compound	symmetry	case	theory	remark	result
Ag2 La1 O5 Pr1	Cm	-	HSE06	-	largest local spin magnetic moment μ_spin 1.848 Bohr magnetons
polonium monosulfide (PoS)	P1	neutral vacant Po site (Va_Po) (1-fold site), supercell size: 24 atoms	PBEsol	-	maximum host-atom displacement 0.383 angstrom
Cd2 Mg1 S7 Zn4	Cm	neutral vacant S site (Va_S) (site 1 of 7), 28-atom supercell, elemental reference states	r2SCAN+D3(BJ)	-	ΔE_f 4.41 eV
C4 Cr1 Mo2 N2 Nb3	C2/m	-	PBEsol	not the ground state; doubtful	computed E_g 0.00 eV